At the rev-vdW-DF2//r2SCAN+rVV10 level, the reaction BH3(g) → BH2* + H* (dissociative adsorption) at two bonded surface atoms (bare Si and bare Si) on hydrogen-passivated silicon (110) surface outside the reaction site (periodic surface cell, 1.25 nm²) (remark: r2SCAN+rVV10 missed its lab check on barriers; a higher saddle may lie on the way; the saddle covers only a later part of the step) shows an energy barrier measured from the start of the path of 0.03 eV, an energy of the transition state above the separated reactants of -1.68 eV and a reverse barrier of 0.33 eV.

According to rev-vdW-DF2//r2SCAN+rVV10, the etch step (*O)3SiH + HF(g) → (*O)3SiF + H2(g) (HF replacing H) on (101) surface of α-cristobalite SiO$_2$ with a single-silanol density of 4.9 nm⁻² (supercell cross-section 1.63 nm²) (remark: r2SCAN+rVV10 missed its lab check on barriers) has an activation barrier relative to the adsorbed reactants of 1.73 eV, a ΔE$_{TS}$ vs. isolated reactants of 1.08 eV and a backward barrier from the surface-bound products of 2.47 eV.